compound  system  method  remark  result
SiH₃SiH₂ adsorbed at 0.7 iPr-DAD nm⁻² precoverage on the Si-terminated CoSi₂(111) surface  1.49 nm² cell, iPr-dad: 1,4-diisopropyl-1,4-diazabutadiene  optB88-vdW//rev-vdW-DF2  the same calculation in rev-vdW-DF2 missed its lab check on clean surfaces  formation energy (against SiH4(g) and H2(g)) -1.02 eV
amorphous InGaZnO_x (In/Ga/Zn molar ratio 5/1/6)  Zn atom (neighbours O at 1.92, 1.94 and 1.97 Å; H at 1.86 Å; nearest metal Zn at 2.95 Å; 1.86 Å from the defect) at an O vacancy holding one H (charge 0; as H on metal; the missing O was bonded to 2 In and 2 Zn; nearest metals In at 1.6 Å, In at 2.1 Å, Zn at 2.3 Å, Zn at 3.1 Å and Zn at 3.5 Å)  HSE06 on r²SCAN geometries  a learned potential made the glass; it may ionize in a larger cell; this form is never the stable one in HSE06  net s spin on the atom (in its PAW sphere) 0.006 electrons; net p spin on the atom (in its PAW sphere) 0.011 electrons; net d spin on the atom (in its PAW sphere) 0.004 electrons